Simulation summary

Within PET-OMat-S (machine-learned potential), ordered Si0.375Ge0.625 (#215) is found to have a volume of 22 Å³ per atom. The neutral fluorine interstitial (F_i) in Ba2TiPbO6 (#99) (30-atom supercell, referenced to the pure elements) was studied in r2SCAN+rVV10 (remark: doubtful: it includes the strain energy of another functional's geometry), where its energy of formation equals -0.5 eV.